rutile SnO2 (P42/mnm), Co on Sn's site, charge -1, spin 2, about D2h symmetry, nucleus: Sn with 6 O at 2.06 to 2.07 Å, 5.86 Å from the atom with the most spin, mean of 4 alike by HSE06 hybrid DFT (remark: the isotropic part lacks core polarization) => isotropic component of the tin-119 hyperfine tensor 1.17 MHz, axial component b of the tin-119 hyperfine tensor (A∥ = A_iso + 2b) -0.13 MHz